Crystal; Symmetry; System; Theory; Remark; Result
Hf2 O1 Si1; P63/mmc, No. 194; -; PBEsol; -; volume 14 Å³/atom
Br1 H4 I1 Na6; C2/m, No. 12; -; HSE06; -; theoretical band gap 3.7 eV
Be2 Bi2 K1 Li1; P-3m1, No. 164; -; PET-MAD-S 1.6 (machine-learned potential); -; volume 23 Å³/atom
Al2 Hf1 N2; R-3m, No. 166; -; r2SCAN+D3(BJ); without LO-TO splitting; top optical phonon 524 cm-1
Ga3 N1 Sb2; F222, No. 22; -; optB88-vdW; -; density of states within about 0.4 eV of the Fermi level 0.257 states/eV per atom
Cd2 Hg1 Sn2 Te5; Imm2, No. 44; on the lattice of HgPb2Sn2Te5; PBEsol; -; theoretical band gap 0.0 eV
TiTaMoAl; F-43m; -; r2SCAN; -; bulk modulus 182 GPa
ordered Ga0.4Al0.6As; I-4m2, No. 119; -; PBEsol; without LO-TO splitting; top optical phonon 385 cm-1
Hf2 Pt3 Rh1; P4mm, No. 99; -; MACE-MPA-0 (machine-learned potential); -; volume 17 Å³/atom
Al2 Ni1 Pt1; P4/mmm, No. 123; +0.8% uniaxial strain along [001]; HSE06; -; theoretical band gap 0.0 eV
Cd1 Hg1 Mg2 Se4; Pm, No. 6; -; PBEsol; -; volume 28 Å³/atom
Al1 In4 N2 P3; R3m, No. 160; -; HSE06; -; theoretical band gap 0.0 eV
Ti2VPt; P4/mmm; on the lattice of Hf2VPt; HSE06; -; "density of states within about 0.2 eV of the Fermi level 0.901 states/eV per atom; mean Fermi velocity 3.866 10⁵ m/s"
Al3 Co1 Y2; Cm, No. 8; -; HSE06; -; density of states within about 0.2 eV of the Fermi level 0.583 states/eV per atom
Be1 Ge1 Li2 Se4; I-4, No. 82; -; PBEsol; -; bulk modulus 41 GPa
In2 S1 Sn1; I-42d, No. 122; +1.5% uniaxial strain along [110]; revTPSS; -; theoretical band gap 0.0 eV